DFT results

Compound  Symmetry  Functional  Lattice parameter a [angstrom]  ρ_calc [g/cm3]  Average nearest-neighbor distance [angstrom]  measured
tetragonal PbTiO3  P4mm  GGA-PBEsol  3.861  7.928  1.991  a = 3.897, c = 4.144 Å (tetragonal), density 7.82 g/cm³ (macedonite, tetragonal, natural mineral)